First-principles data

At the DFT-r2SCAN level, Zn15Mn2Ce2 [R-3m, no. 166] shows a density of 7.41 g/cc, an energy relative to competing phases of 7 meV per atom, a cohesion energy of 2.17 eV atom⁻¹ and a density of states at the Fermi level of 0.45 per eV per atom.
At the DFT-r2SCAN level, ZnCr2TeSe3 [Imm2] shows a density of 5.72 g/cc, an energy relative to competing phases of 21 meV per atom and a cohesion energy of 3.37 eV atom⁻¹.
According to DFT-r2SCAN, PdIrCo6 [P-6m2, no. 187] has a density of 11.46 g/cc, an energy relative to competing phases of 21 meV per atom, a cohesion energy of 4.93 eV atom⁻¹ and a density of states at the Fermi level of 0.84 per eV per atom.
At the DFT-r2SCAN level, Ga4Ni4La8I3 [P-6m2, no. 187] shows a density of 5.86 g/cc, an energy relative to competing phases of 32 meV per atom, a cohesion energy of 4.24 eV atom⁻¹ and a density of states at the Fermi level of 0.60 per eV per atom.
According to r2SCAN+rVV10, Ag3Au2SbTe4 [Cmc21] has a density of 8.43 g/cc, a cohesion energy of 3.01 eV atom⁻¹ and a density of states at the Fermi level of 0.061 per eV per atom.
According to DFT-r2SCAN, Fe2CrAs [Cmcm, no. 63] has a density of 7.17 g/cc, an energy relative to competing phases of 59 meV per atom, a cohesion energy of 4.06 eV atom⁻¹ and a density of states at the Fermi level of 0.57 per eV per atom.
At the DFT-r2SCAN level, Co4FeTiGe2 [R-3m, no. 166] shows a density of 8.44 g/cc, an energy relative to competing phases of 15 meV per atom, a cohesion energy of 4.84 eV atom⁻¹ and a density of states at the Fermi level of 0.21 per eV per atom.
According to DFT-r2SCAN, MgSrK3SbO6 [C2, no. 5] has a density of 4.18 g/cc, an energy relative to competing phases of 39 meV per atom and a cohesion energy of 4.25 eV atom⁻¹.
According to DFT-r2SCAN, BaGaGe [P63/mmc] has a density of 5.56 g/cc, an energy relative to competing phases of -6 meV per atom, a cohesion energy of 3.57 eV atom⁻¹ and a density of states at the Fermi level of 0.45 per eV per atom.
According to DFT-r2SCAN, Ni4FeZr [F-43m, no. 216] has a density of 8.44 g/cc, a cohesion energy of 5.08 eV atom⁻¹ and a density of states at the Fermi level of 0.458 per eV per atom.
At the r2SCAN+U level, WCoCa2O6 [P2_1/c, no. 14] shows a density of 5.97 g/cc and an energy relative to competing phases of -11 meV per atom.
At the DFT-r2SCAN level, Al2Rh [I4/mmm, no. 139] shows a density of 6.22 g/cc, a cohesion energy of 5.04 eV atom⁻¹ and a density of states at the Fermi level of 0.263 per eV per atom.